DFT results

Within DFT (PBEsol), PtK2S2 (space group Cmc2_1, orthorhombic) is found to have a static permittivity of 9.
Be2PN3 (space group Cmc2_1, orthorhombic) (under 5 GPa pressure) was studied in DFT (PBEsol), where its static permittivity equals 9.